DFT results

The (310) surface plane of RhBi3 in Im-3 was studied in r²SCAN+rVV10, where its surface energy equals 1.0 J/m².
Within r²SCAN+rVV10, KB5C in P4mm is found to have a volume of 10 Å³ per atom.
Within GGA-PBEsol, Zr4ON3 in Pm-3m is found to have a density of 7.47 g/cm³, an energy above competing phases of 70 meV/atom and a states at Fermi level of 0.36 per eV per atom.
Within r²SCAN, the (10-10) surface plane of NaLuPt6Au2B2 in P6/mmm is found to have a surface energy of 1.4 J/m².
Within r²SCAN+rVV10, Zr6TaIn3C6Bi2 in Pm is found to have an elongation of the equilibrium shape of 1.26, a flatness of the equilibrium shape of 3.22, a share of the equilibrium shape on its main form of face of 65 %, a mean surface energy of the equilibrium shape of 0.88 J/m², a formation energy of a 5 nm particle of -0.575 eV per atom and a sphericity of the equilibrium shape of 0.67.
Ti19O4N17 in P-1 (NM calculation) was studied in r²SCAN, where its energy of formation equals -2.1 eV per atom.
Within r²SCAN+rVV10, Mg9Sb2AsN3 in P4/mmm is found to have a net moment of 0.0 μB per atom.
Rb2MgZn2Si2H10 in P-1 was studied in a fit to the RPA's screening (on r²SCAN's bands), where its inverse range of the screening equals 1.14 Å⁻¹.
Sr9Fe5WO21 in Cm was studied in r²SCAN+U, where its density equals 5.69 g/cm³, its energy above competing phases equals 7 meV/atom and its states at Fermi level equals 0.05 per eV per atom.
Within r²SCANh, La16AgBiIn14O48 in P-1 is found to have an energy of formation of -2.7 eV per atom.
Within r²SCAN+rVV10, against HSE06's band edges, interstitial H in B6As in R-3m is found to have a defect's donor level, below the conduction-band bottom of 0.64 eV, a defect's acceptor level, above the valence-band top of 2.76 eV, a defect's deepest level, from the nearer band edge of 0.64 eV and a formation energy of interstitial H⁺ at the valence-band top of 0.14 eV.
Zr4C3Bi in P63/mmc was studied in r²SCAN, where its density equals 7.99 g/cm³, its energy above competing phases equals 5 meV/atom, its cohesive energy equals 6.87 eV/atom and its states at Fermi level equals 0.28 per eV per atom.
The (001) surface plane of Bi2MgTe4 in C2/m was studied in r²SCAN+rVV10, where its surface energy equals 0.2 J/m².
LaAlGeTe in P-3m1 was studied in r²SCAN+rVV10, where its bulk modulus equals 34 GPa.
Within r²SCANh, Ag15ZnTiP15N32 in I-4 is found to have a volume of 11 Å³ per atom.
Within HSE, GaSnS3Cl in R-3 is found to have a calculated band gap of 2.7 eV.